* cubic Cl6 K1 V1 [F-43m]: DFT (PBEsol) (remark: doubtful) harmonic mean of the directional hole effective masses 1.502 m₀
* rhombohedral ordered LiCdP0.5As0.5 [R3m]: DFT-LDA harmonic mean of the directional hole effective masses 0.087 m₀
* monoclinic K1 Na1 S2 Zn1 [C2/c]: r2SCAN meta-GGA harmonic mean of the directional hole effective masses 1.156 m₀
* CaMg5Bi4 [P-3m1]: r2SCAN meta-GGA harmonic mean of the directional hole effective masses 0.112 m₀, GH 19.22 GPa, E_Hill 49.73 GPa, C11 71.96 GPa, C12 32.48 GPa
* monoclinic Cl1 I2 Rh1 [C2/m]: SCAN+rVV10 harmonic mean of the directional hole effective masses 1.348 m₀
* cubic Fe1 La1 O6 Sr2 [Fm-3m]: vdW-DF2 (remark: not the ground state; doubtful: the gap is so narrow that the bands may be inverted) harmonic mean of the directional hole effective masses 1.789 m₀
* monoclinic La1 O4 Rb2 Y1 [P2/m]: DFT (PBEsol) harmonic mean of the directional hole effective masses 1.076 m₀, GH 43.03 GPa, E_Hill 109.2 GPa, largest normal-mode wavenumber at the simulation cell's Brillouin-zone center 474.1 cm⁻¹, ν_VRH 0.269, longitudinal acoustic velocity (polycrystalline average) 5.054 km s⁻¹
* tetragonal Ag1 As1 Cd1 S4 [I-4]: mBJ harmonic mean of the directional hole effective masses 1.742 m₀